Calculated properties

hexagonal AgHF2 (silver hydrogen difluoride) [#194], (0001) biaxial strain, ε = +0.8% | MS1 | strain-induced change in total energy 0.025 meV per atom | mean in-plane stress σ∥ (positive = tensile) 0.218 GPa